Crystal; Symmetry; Functional; Maximum local magnetic moment [μB]; μ_0M_s [T]; Energy change from FM to the most stable non-FM ordering [meV per magnetic atom]
monoclinic Mg3MnV2O6; P2/m; r2SCAN+U; 4.19; 0.00; -171.2